Calculated properties

- rubidium chloride RbCl$_3$ (Pnma, #62): r²SCAN+rVV10 band gap pressure coefficient -14.6 meV/GPa, calculated derivative of the band gap with respect to ln V 0.22 eV, calculated volume deformation potential of the minimum direct band gap 0.02 eV, bulk modulus B 15.3 GPa